{"formula": "RuCoSi2", "sg": "P21", "xc": "DFT-PBE", "magnetic moment [μB/atom]": 0.24}
{"formula": "TiFe₂Co₂Ni₇", "sg": "P-4m2", "xc": "DFT-PBEsol", "magnetic moment [μB/atom]": 0.92}
{"formula": "Mn3AgN", "sg": "P-4m2", "case": "-1% biaxial strain in the (001) plane", "xc": "DFT-PBE", "magnetic moment [μB/atom]": 0.00}
{"formula": "Li₂FeO₃", "sg": "Cmc2₁", "xc": "DFT-r2SCAN", "magnetic moment [μB/atom]": 0.00}
{"formula": "Fe₅W₃", "sg": "Im-3m", "xc": "BLYP", "magnetic moment [μB/atom]": 1.11}
{"formula": "HfVO₄", "sg": "Cm", "xc": "DFT-PBEsol", "magnetic moment [μB/atom]": 0.17}
{"formula": "MoSn₂S₆", "sg": "C2/m", "case": "-2% uniaxial strain parallel to [100]", "xc": "r2SCAN+rVV10", "magnetic moment [μB/atom]": 0.21}
{"formula": "TaCoCu", "sg": "Cmcm", "case": "[001], [010] shear strain component = +3%", "xc": "DFT-PBE", "magnetic moment [μB/atom]": 0.22}
{"formula": "Fe5Cu4Pt", "sg": "P4/mmm", "xc": "DFT-PBEsol", "magnetic moment [μB/atom]": 1.35}
{"formula": "Re₃Mn₃In₂C₂", "sg": "P-4m2", "case": "ε_biax = -1.5% in the (001) plane", "xc": "DFT-PBE", "remark": "not the ground state", "magnetic moment [μB/atom]": 0.64}
{"formula": "YNiO₃ (yttrium nickelate)", "sg": "R-3c", "xc": "DFT (LDA)", "magnetic moment [μB/atom]": 0.00}
{"formula": "MnZr₂Al", "sg": "Fm-3m", "xc": "DFT (LDA)", "magnetic moment [μB/atom]": 0.00}
{"formula": "Fe₃Ni₂", "sg": "P4/mmm", "case": "ε_biax = +1% in the (001) plane", "xc": "DFT-PBEsol", "magnetic moment [μB/atom]": 1.73, "observed": "unstrained Fe0.6Ni0.4 (alloy, Fm-3m): saturation moment per atom 1.82 μB"}
{"formula": "Fe₂Pt₃PdNi₂", "sg": "Pmm2", "case": "-1.6% uniaxial strain parallel to [001]", "xc": "DFT-PBE", "magnetic moment [μB/atom]": 1.15}
{"formula": "InCrV2O8", "sg": "C2/m", "case": "-3% biaxial strain in the (001) plane, other dimensions held", "xc": "DFT-PBE", "magnetic moment [μB/atom]": 0.25}
{"formula": "Ag₇MnAs₄", "sg": "P-42m", "case": "at 1 gigapascals", "xc": "DFT-PBEsol", "magnetic moment [μB/atom]": 0.25}